HSE gives Rb2Na2Pb4SbAs3 (Cm) a me* of 0.23 m₀.

r2SCAN+D3(BJ)-ATM predicts that K2AuAgO4 (Amm2) has a me* of 1.13 m₀.

HSE gives BeCd2SeTe2 (I-4m2) a me* of 0.15 m₀.

HSE predicts that BaAu2SnSe4 (I222) has a me* of 0.36 m₀.

r²SCAN gives Mg3Cd3SeSTe4 (Cm) a me* of 0.16 m₀.

rev-vdW-DF2 predicts that a sheet of γ-H4NBr (P4/nmm) (1 layer) has a me* of 0.55 m₀.

GGA-PBEsol predicts that Rb2PdSSe (Cmc21) has a me* of 0.69 m₀.

r²SCAN predicts that Tl2HfBr2I4 (C2/m) has a me* of 1.11 m₀.

rVV10 predicts that Hf3TiS4Se4 (Pm) (remark: doubtful: the gap is so narrow that the bands may be inverted) has a me* of 0.63 m₀.

HISS predicts that Cs3RbGd4Se8 (R-3m) has a me* of 0.47 m₀.

HSE gives BaMgS2 (Pnma) a me* of 0.49 m₀.

GGA-PBEsol predicts that Ag2Zn2AlGaTe6 (P1) (remark: doubtful: the gap is so narrow that the bands may be inverted) has a me* of 0.07 m₀.

LDA gives HgGa2Se2 (C2/m) a me* of 0.11 m₀.

r2SCAN+D3(BJ) gives SnGeSSe3 (P21/m) a me* of 0.37 m₀.

r2SCAN+rVV10 gives a sheet of SnPtO4 (C2/m) (1 layer) a me* of 0.64 m₀.

r²SCAN gives Na2TeF6 (P312) a me* of 1.65 m₀.

GGA-PBEsol gives Al2SeSTe (Cc) (remark: doubtful) a me* of 0.39 m₀.

rMS-RPBEl gives CsGaO2 (C2/m) a me* of 0.29 m₀.

TASK predicts that Ga2SiGeO6 (P31m) has a me* of 0.34 m₀.

GGA-PBEsol gives KNaSrCaBr6 (R3) a me* of 0.35 m₀.

rVV10 predicts that CrPO5 (P4/n) has a me* of 2.37 m₀.

r2SCAN+D3(BJ) gives ScSeCl (Pmmn) a me* of 1.97 m₀.

HLE16 gives ordered GaP0.4Sb0.6 (Imm2) a me* of 0.04 m₀.

rVV10 gives a nanosheet of ScInTe3 (Cmc21) (1 monolayer) a me* of 0.28 m₀.

r2SCAN+D3(BJ) predicts that a nanosheet of HfPtS3Se (Pm) (1 monolayer) has a me* of 0.39 m₀.

r²SCAN predicts that In8Al4P6Sb3As3 (Cm) has a me* of 0.07 m₀.

GGA-PBEsol predicts that SrSbO2Cl (Cmcm) has a me* of 0.69 m₀.

LAK gives SnSSe (P63mc) a me* of 0.37 m₀.

HSE predicts that HfSnPtS6 (P312) has a me* of 0.90 m₀.

r2SCAN+rVV10 predicts that MgPb2S2Se (P3m1) has a me* of 0.28 m₀.

r²SCAN gives InGa2AlAs4 (C2) a me* of 0.07 m₀.

LDA gives Hf2TiO6 (P42/mnm) (remark: doubtful) a me* of 2.28 m₀.